Calculated properties

Task: estimate the r2SCAN+rVV10 result for the band of the O-H stretch of OH bonded to two Hf (one mode per cell) at the reacting site before the step O-H* + O-HfCl3* → (O)2HfCl2* + HCl (earlier: HfCl4 binds at O-H and loses Cl as HCl; one surface proton had also moved) on hydroxylated monoclinic HfO2(001), with 7.6 bridging OH per nm² (1.1 nm² cell) (remark: not checked against measurements).
Answer: out-of-plane IR intensity per cell 25 km/mol

Q: What does harmonic transition-state theory on RPBE//rev-vdW-DF2 give for the reaction Al(CH3CH(CH2)CH3)3* → Al(CH3CH(CH2)CH3)2* + CH3CH(CH2)CH3* on Al/Ni-terminated NiAl(110) precovered with 1.8 acac per nm² (1.64 nm² cell, acac: acetylacetonate) (remark: may be too fast, as any rise to the separated fragments isn't counted)?
A: The log10 γ (reaction probability per gas-phase collision with the surface, no blocking by the layer, 300 °C) is -25.5.

Q: What does DFT-HSE06 give for S replacing O adjacent to Sn replacing Si in quartz (silicon(IV) oxide) [P3₂21] (charge +3, spin 1/2, about C1 symmetry, nucleus: O with 1 S at 1.55 Å and 1 Si at 1.75 Å, 1.55 Å from the atom with the most spin)?
A: The isotropic hyperfine interaction with the oxygen-17 nucleus is -18.2 MHz, the A_dip(¹⁷O) (A∥ = A_iso + 2A_dip) is -25.7 MHz, the quadrupolar coupling constant χ of oxygen-17 is -8.19 MHz, the asymmetry parameter η is 0.38, the Voronoi spin population of the atom is 0.141 electrons and the net s-electron spin within the atom's projector augmented-wave sphere is 0.003 electrons.

Q: What does DFT-HSE06 give for Cl replacing O adjacent to Ta replacing Zr in monoclinic zirconium(IV) oxide (charge 0, spin 1, on the O site with 3 Zr at a mean 2.09 Å, about C1 symmetry, nucleus: Zr with 6 O at 2.03 to 2.26 Å and 1 Cl at 2.61 Å, 3.63 Å from the atom with the most spin) (remark: hardly checked against measurements for such a metal; the isotropic part is numerically unsure by about 3 MHz; the isotropic part lacks core polarization)?
A: The smallest-magnitude principal value of the ⁹¹Zr hyperfine tensor is -4.26 MHz, the intermediate-magnitude principal value of the ⁹¹Zr hyperfine tensor is -4.66 MHz and the largest-magnitude principal value of the ⁹¹Zr hyperfine tensor is -5.90 MHz.

Task: estimate the B3LYP-D4/C-PCM result for HF/H₃O⁺ attack on the Si-N bond of SiF₂-NH in the cyclic Si3N4 model cluster SiF₂NH(SiH₂NH)₂ in aqueous solution (3 additional explicit water molecules, 1 M preassociated etchant, associative pathway) (remark: this method missed its lab check; ωB97M-V's Si-N barriers are far below those from measured etch rates).
Answer: Gibbs free energy at 25 °C of the upper point relative to the lower point (points taken from the ωB97M-V barrier) 30.4 kJ/mol

Q: What does HSE06//r2SCAN+rVV10 give for AlN(10-10), with one OH on each top Al and one H on each top N, after replacing 4.3 OH per nm² by Br (0.93 nm² cell) (remark: the starting surface has a lower form)?
A: The HOMO level of the slab's upper half relative to vacuum is -7.04 eV and the lowest empty level of the top half of the slab, measured from vacuum is -2.10 eV.

Q: What does DFT-r2SCAN give for W on Ga's site with added H near the interface of amorphous Al2O3 on β-Ga2O3(-201) (distance into β-Ga₂O₃ from interface 1: 2.3 Å) (remark: one site in one model; one charge is only metastable; the passivant doesn't stay bonded at the defect; its depth differs with its charge; not checked against measurements)?
A: The thermodynamic transition level ε(+2/+1) relative to the β-Ga₂O₃ VBM is 3.50 eV and the thermodynamic transition level ε(+2/0) relative to the β-Ga₂O₃ VBM is 3.21 eV.

Task: estimate the DD-PBE0 on HSE06 geometries result for Al on Si's site next to B on Si's site in 4H-SiC [P63mc] (4H polytype, charge -1, spin 1/2, on the hexagonal site of Si and the quasi-cubic site of Si, about Cs symmetry, nucleus: C with 3 Si at 1.86 Å, with the most spin).
Answer: isotropic ¹³C hyperfine coupling constant 79.4 MHz, ¹³C anisotropic hyperfine parameter b (A∥ = a + 2b) 53.1 MHz and Voronoi spin population of the atom 0.589 electrons

Q: What does detailed balance with unit sticking on r2SCAN+rVV10//rev-vdW-DF2 give for AlH2(iPr-amd) adsorbed on Cu(111) (iPr-amd: N,N'-diisopropylacetamidinate) (remark: the same calculation in rev-vdW-DF2 missed its lab check on binding energies; some starts fell apart, so it may be short-lived)?
A: The desorption rate constant at 300 °C, log10(k/s⁻¹) is -1.9 and the desorption rate constant at 400 °C, log10(k/s⁻¹) is 1.0.

Q: What does ωB97M-V/SMD//B3LYP-D4 give for the aqueous cleavage of the Si-O bond of Si(OH)-O at a corner of the cube Si8O12, whose other corners bear H (a cluster model of SiO2) by acid hydrolysis with H3O⁺ (3 further explicit waters, etchant at 1 mol/L, associative path) (remark: this method missed its lab check; probably too high, as the hydronium must stay beside the bond)?
A: The ΔE_elec of the product complex vs. separated reactants is -18.5 kJ/mol.

Q: What does RPBE//rev-vdW-DF2 give for the reaction Ru(C6H6)(chd)(g) + 12 NH3(g) → Ru(s) + 12 HCN(g) + 19 H2(g) (chd: 1,3-cyclohexadiene) (remark: this method missed its lab check, putting depositions too far uphill)?
A: The electronic energy change of the reaction, ΔE is 23.08 eV, the ΔG at 200 °C with each gas at 1 bar is 6.98 eV, the ΔG at 300 °C with each gas at 1 bar is 4.55 eV and the ΔG at 400 °C with each gas at 1 bar is 2.06 eV.

Task: estimate the DFT-r2SCAN result for Os replacing Mg in rock-salt magnesium monoxide (net magnetization 2 μB (q = +2), 1 μB (q = +1)) (remark: such values missed their lab check).
Answer: PL band width W(0 K) for electron capture by the +2 state 0.70 eV

Q: What does RPBE on r2SCAN geometries give for Fe migration by the vacancy mechanism in Ti3SiC2 [P63/mmc] (on Si's site, paired with a vacancy of Si) (remark: the same calculation in r2SCAN missed its lab check; a lower path may be missing)?
A: The Q at fixed vacancy concentration is 0.81 eV.

Q: What does DFT (LDA) give for wurtzite GaN with Zn on 8.33% of the cation sites and Ti on 8.33% of the cation sites ((0001) film at +2% biaxial strain, one quasi-random Ga40Zn4Ti4N48 cell, lowest unconstrained path found for polarization reversal in 48 formula units) (remark: not checked against measurements)?
A: The energy barrier to polarisation reversal, ΔEb is 94.6 meV per formula unit.

Q: What does HSE06 on r2SCAN+rVV10 geometries give for polar orthorhombic (Pca21) HfO₂ with Sr on 6.25% of the cation sites and compensating vacancies on 3.12% of the O sites (Hf₃₀Sr₂O₆₂ SQS supercell, one configuration, matched to the polar phase's (111) plane at +2% biaxial strain, own lowest-energy orientation) (remark: not checked against measurements; the best-oriented polar phase is strongly distorted)?
A: The calculated E_gap (counting any defect levels) is 5.54 eV.

Task: estimate the B3LYP-D4/C-PCM result for the second transition state in the aqueous cleavage of the Si-Si bond of SiH2(SiH3)-SiH3 (a cluster model of silicon) by HF (1 further explicit water, etchant at 1 mol/L, associative path; at this point: Si-Si breaks and H transfer).
Answer: distance between the central Si and the leaving Si 2.793 Å and magnitude of the imaginary frequency ν‡ 286 cm⁻¹

Q: What does DFT-r2SCAN give for interstitial H near the interface of SiO2 on GaN(1-100) (2.9 Å into the amorphous SiO2 from interface 2, bonded to 1 O at charge +1, bonded to 2 Ga at charge -1) (remark: one site in one model; a metastable level in HSE06; its depth differs with its charge; the same calculation in HSE06 missed its lab check)?
A: The E(0/-1) − EV, with EV of GaN is 1.70 eV.

Q: What does rev-vdW-DF2 give for CH₂C* → CHC* + H* on the Ni/Si-terminated NiSi(010) surface (lattice parameters b < a < c) (remark: not checked against measurements)?
A: The surface reaction energy ΔE, each adsorbate in its own cell is 0.66 eV.

Task: estimate the DFT-r2SCAN result for phosphorus at the coincidence-lattice interface of rhodium (111) with the oxygen-terminated (0001) face of α-quartz SiO₂ (A = 0.81 nm² per solute, coincidence lattice of 13:4 surface meshes, azimuthal rotation 13.9°, SiO₂ strained by -1.5% and -1.5%) (remark: this method missed its lab check; an idealized interface, with no sites tried inside the SiO2; a lower, rearranged form isn't counted; may depend strongly on the coverage; the host has moments that may be an artifact; the fracture surfaces are metastable; the bare oxygen-rich face may have a lower form).
Answer: change in ideal work of separation per segregant atom, Rice-Wang thermodynamic model, segregant on the Rh fracture surface (negative if embrittling) -0.63 eV and change in work of separation per unit area (solute on the Rh fracture surface) -0.12 J/m2

Q: What does DFT-PBEsol give for planar-constrained hexagonal h-AlN with 16.7% of the cations replaced by Ga and 16.7% by Y (cell and ions relaxed to zero stress, single Al₃₂Ga₈Y₈N₄₈ SQS cell) (remark: the same calculation in HSE06 missed its lab check)?
A: The calculated E_gap (counting any defect levels) is 2.03 eV.

Q: What does HSE06 on r2SCAN geometries give for an O atom (bonded to 2 In and 1 Ga; 2.90 Å from the defect) at an O vacancy holding two H (charge 0; as two H on metals; the missing O was bonded to 1 In and 2 Ga; nearest metals Ga at 2.1 Å, In at 2.1 Å, Ga at 2.4 Å, Ga at 3.2 Å and In at 3.7 Å) in amorphous 3:2:1 indium-gallium-zinc oxide (remark: such values missed their lab check; a learned potential made the glass)?
A: The ¹⁷O quadrupole coupling constant (C_Q) is 4.06 MHz.

Q: What does r2SCAN+rVV10 give for the reaction Nb-O + H2 → Nb-H + H-O of one molecule with one Nb-O bond in Nb₂O₅ (amorphous) (single 3.99 Å bond chosen for a low TS, attacked Nb in NbO_6 coordination, leaving O in ONb_2 coordination with angles of 55° and 167° to the bond, before the molecule comes) (remark: a learned potential made the glass)?
A: The q_Bader(attacked Nb) is 2.81 e and the net Bader charge on the departing O is -1.05 e.

Task: estimate the HSE06 ΔSCF on r2SCAN+rVV10 geometries result for an O atom (in CH3O; bonded to C, and to Ga of the surface) of the adsorbed product of the step MeOH → OMe* + H* (MeOH dissociates at a bond to H) on clean (110)-oriented GaAs surface (surface coverage 0.74 nm⁻²) (remark: its lab check passed, but had no case like this; the product may have lower forms).
Answer: EB(O 1s) (adsorbate-free surface E_vac = 0, calibrated to one experimental line) 535.05 eV

Task: estimate the G0W0@ωB97X-D3(BJ)//ωB97X-D3(BJ) result for gaseous B(NMe2)2 (name: bis(dimethylamido)boron) (remark: not checked against measurements).
Answer: ionisation energy of occupied level 7, counted from the highest, degenerate levels grouped 13.2 eV, ionisation energy of occupied level 8, counted from the highest, degenerate levels grouped 13.9 eV, ionisation energy of occupied level 9, counted from the highest, degenerate levels grouped 15.0 eV, ionisation energy of occupied level 10, counted from the highest, degenerate levels grouped 15.5 eV, ionisation energy of occupied level 11, counted from the highest, degenerate levels grouped 15.7 eV and ionisation energy of occupied level 12, counted from the highest, degenerate levels grouped 16.2 eV